| Formula | System | Functional | Remark | Result |
|---|---|---|---|---|
| gaseous TaO(NH2)2 | name: diamidooxotantalum | ωB97X-D3(BJ) | - | Hirshfeld charge q(Ta) 0.66 e; Hirshfeld charge q(O) -0.43 e; Hirshfeld q(NH2) per ligand -0.11 e; Hirshfeld spin population ρ_spin(Ta) 0.98; Hirshfeld spin population ρ_spin(O) 0.00; Hirshfeld spin population of each amido (NH₂) group 0.01 |
| gaseous Ta(NEt2)3 | name: tris(diethylamido)tantalum | ωB97X-D3(BJ) | - | Hirshfeld charge q(Ta) 0.30 e; Hirshfeld charge on each diethylamido ligand -0.10 e |
| gaseous TaCl(OEt)⁻ | triplet, anion of: chloro(ethoxo)tantalum | ωB97X-D3(BJ) | a ground state's spin is unsure | Hirshfeld charge q(Ta) -0.32 e; Hirshfeld charge q(Cl) -0.37 e; q_Hirshfeld(OEt) -0.31 e; Hirshfeld spin population ρ_spin(Ta) 1.99; Hirshfeld spin population ρ_spin(Cl) 0.01; Hirshfeld ρ_spin(OEt) 0.00 |
| gaseous TaMeCl3 | name: trichloro(methyl)tantalum | ωB97X-D3(BJ) | - | Hirshfeld charge q(Ta) 0.57 e; methyl ligand Hirshfeld charge q(Me) -0.12 e; Hirshfeld charge per Cl atom -0.14 e; Hirshfeld spin population ρ_spin(Ta) 0.80; sum of Hirshfeld atomic spin populations over the methyl ligand 0.04; integrated spin density on each Cl atom (Hirshfeld partitioning) 0.04 |